Computed values

| compound | space group | system | method | smallest-magnitude principal value of the ¹⁴N hyperfine tensor [MHz] | nitrogen-14 hyperfine interaction tensor eigenvalue with the middle absolute value [MHz] | largest-magnitude principal value of the ¹⁴N hyperfine tensor [MHz] | core-polarization contribution to the ¹⁴N isotropic hyperfine coupling constant [MHz] |
|---|---|---|---|---|---|---|---|
| wurtzite AlN | P63mc | Li on Al's site next to Mg on Al's site, charge 0, spin 3/2, about Cs symmetry, nucleus: N with 2 Al at 1.86 Å, 1 Li at 1.97 Å and 1 Mg at 2.08 Å, with the most spin | HSE06 hybrid DFT | -4.93 | -5.40 | 28.9 | -11.7 |